DFT results

| Formula | Case | Theory | Remark | Vertical level above valence band of Al0.25Ga0.75N (charge 0 to -1) [eV] | Relaxation energy after the vertical transition (charge 0 to -1) [eV] | Vertical level above valence band of Al0.25Ga0.75N (charge -1 to 0) [eV] | Relaxation energy after the vertical transition (charge -1 to 0) [eV] | Mass-weighted displacement ΔQ between the charge states (0/-1) [amu^½ Å] |
|---|---|---|---|---|---|---|---|---|
| a Ga vacancy near the interface of SiO2 on the polar faces of Al0.25Ga0.75N | 3.9 Å into the Al0.25Ga0.75N from interface 2, the N face, (000-1), of Al0.25Ga0.75N against SiO2, at a site bonded to 4 N | HSE06 | one site in one model; this method missed its lab check | 2.16 | 0.69 | 0.87 | 0.61 | 5.0 |